BaAlSiF in P4/nmm, tetragonal / PET-MAD-S 1.6 (machine-learned potential) / elastic tensor component C44: 36.75 GPa / Poisson's ratio (Voigt–Reuss–Hill average): 0.245 / aggregate compressional wave velocity VP: 4.863 km/s / aggregate shear-wave velocity VS: 2.824 km/s / Debye temperature from elastic constants: 334.3 K
NbSnPtS6 in P3m1, trigonal, pressure: 2 GPa / HSE06 / calculated Eg: 0.00 eV
LuGaH4F2 in I4/mmm, tetragonal / HSE06+BSE (remark: doubtful) / Eb (lowest direct exciton): 1.144 eV / EX (lowest bright state): 3.376 eV / BSE refractive index at 589 nm: 2.013
SnGeSSe in P2/m, monoclinic / PBEsol / mean atomic volume: 22.5 Å^3/atom
Bi2Sb2STe5 in P2/m, monoclinic, +0.5% biaxial strain parallel to (001) / rev-vdW-DF2 / mean atomic volume: 32.7 Å^3/atom
half-Heusler MgPtSn / HSE06 / elastic tensor component C44: 35.40 GPa / Poisson's ratio (Voigt–Reuss–Hill average): 0.347 / aggregate compressional wave velocity VP: 4.047 km/s / aggregate shear-wave velocity VS: 1.957 km/s / Debye temperature from elastic constants: 238.3 K
BiSbSe3 in C2/m, monoclinic / r2SCAN+D3(BJ) / electron band mass: 0.19 m_0
Li2MnSiSe4 in I-42m, +2.25% biaxial strain in the (001) plane / HSE06 / magnetic moment: 0.62 μB/atom